{"compound": "hydroxylated (0001) surface of wurtzite ZnO with 5.6 bridging OH groups per nm²", "system": "surface Zn atom (bonded to 4 O; 1.3 Å below the adsorbate-free surface's top heavy atom; one of 4 alike) beside reacted GaEt3 (split into C4H10Ga (on O) and C2H5 (on Zn)), surface coverage 0.92 nm⁻²", "method": "r²SCAN ΔSCF on r²SCAN+rVV10 geometries", "remark": "its lab check passed, but had no case like this; the slab has an unscreened polarization field; the slab's own field lowers the top's lines by roughly 0.2 eV against the substrate's; its calibration, in a metal, may not carry over; other products may be lower", "Zn 2p3/2 binding energy (referenced to the vacuum level of the adsorbate-free surface, calibrated to one measured line) [eV]": 1024.51}